{"compound": "orthorhombic intermetallic AlCoNiCu", "space_group": "Pmmm, No. 47", "method": "GGA-PBEsol", "computed VBM–CBM gap [eV]": 0.00}